DFT results

harmonic transition-state theory on optB88-vdW//rev-vdW-DF2 predicts that the H-transfer step from adsorbed AlH3Br to the W(110) surface, AlH3Br* → AlH2Br* + H* (remark: the same calculation in rev-vdW-DF2 missed its lab check on barriers) has a log10 k_fwd (s⁻¹) at 200 °C of 12.7, a log10 k_fwd (s⁻¹) at 300 °C of 12.7, a log10 k_fwd (s⁻¹) at 400 °C of 12.8 and a log10 of the reverse rate coefficient in s⁻¹ per surface site at 300 °C, for unit coverages of the reacting species of 10.8.